Simulation summary

Calculations on an O atom (bonded to 1 In, 2 Ga and 1 Zn; to 1 In and 2 Ga without the defect; 3.91 Å from the defect) at an O vacancy holding one H (charge -1; as H on metal; the missing O was bonded to 1 In and 3 Zn; nearest metals In at 1.6 Å, In at 1.8 Å, Zn at 2.0 Å, Zn at 3.6 Å and In at 3.9 Å) in melt-quenched amorphous InGaZnO4 (quench rate 270 K/ps) with HSE06 on r2SCAN geometries (remark: such values missed their lab check; a learned potential made the glass; metals trap two of the electrons, and in HSE06 such forms are almost never as stable as charge +1; includes a lasting rearrangement of the glass) yield a ¹⁷O quadrupolar coupling constant C_Q of 3.46 MHz.